First-principles data

A Ga atom (bonded to 3 C, and to O of the surface) of intact adsorbed GaMe3 on α-cristobalite SiO2(101) with 2.4 OSiMe3 and 2.4 OH per nm² (coverage 0.61 per nm²) was studied in r2SCAN+rVV10 (remark: one of several forms of this termination), where its shortest bond length Ga-C equals 1.96 Å, its longest bond length Ga-C equals 1.98 Å, its bond length Ga-O (to the surface) equals 2.24 Å and its height above the adsorbate-free surface's top heavy atom equals -1.4 Å. Within r2SCAN+rVV10, a Ga atom (bonded to 3 C, and to N of the surface) of intact adsorbed GaEt3 on TiN(100) (clean surface) (coverage 0.86 per nm²) is found to have a shortest bond length Ga-C of 2.00 Å, a longest bond length Ga-C of 2.04 Å, a bond length Ga-N (to the surface) of 2.11 Å and a height above the adsorbate-free surface's top heavy atom of 2.2 Å.